- InGaZnO<sub>4</sub> (indium gallium zinc oxide) [P2/m], W<sub>In</sub>–V<sub>In</sub> pair, Ga and Zn ordered in rows, charge +1, spin 1/2, on the In site with 6 O at a mean 2.19 Å and the In site with 6 O at a mean 2.19 Å, about C1 symmetry, nucleus: W with 6 O at 1.80 to 2.17 Å, part of the defect, 5.23 Å from the atom with the most spin: HSE (remark: transition-metal guests' couplings missed their lab check; the PAW potential made test molecules' isotropic parts too large; the isotropic part lacks core polarization; in a test radical the isotropic part was over 25% off the all-electron value) isotropic hyperfine parameter a for ¹⁸³W -0.03 MHz
- monoclinic HfO<sub>2</sub> [P2<sub>1</sub>/c], W<sub>i</sub>, charge -1, spin 1/2, about C1 symmetry, nucleus: W with 5 O at 2.11 to 2.28 Å and 2 Hf at 2.55 to 2.58 Å, part of the defect and with the most spin: PBEsol on HSE06 geometries (remark: transition-metal guests' couplings missed their lab check; much of the isotropic part may be the PAW potential's error; the PAW potential made test molecules' isotropic parts too large; the orbital term is left out, and may be large; the isotropic part lacks core polarization) isotropic hyperfine parameter a for ¹⁸³W 1.64 MHz